DFT results

At the r2SCAN level, the (1 0 1) surface plane of tetragonal BaSm2PtO5 (P4/mbm) (remark: 4f levels left out) shows an ionization energy of 4.27 eV.